{"compound": "silicon (Si)", "system": "tantalum interstitial (Ta_{i}), charge 0, spin 1/2, about C3v symmetry, nucleus: Si with 4 Si at 2.32 to 2.40 Å and 1 Ta at 2.52 Å, 2.52 Å from the atom with the most spin", "method": "hybrid DFT (HSE06)", "remark": "sensitive to the k-mesh; the isotropic part lacks core polarization", "isotropic hyperfine interaction with the ²⁹Si nucleus [MHz]": 23.7, "silicon-29 dipolar hyperfine coupling constant (A∥ − A_iso)/2 [MHz]": -1.66}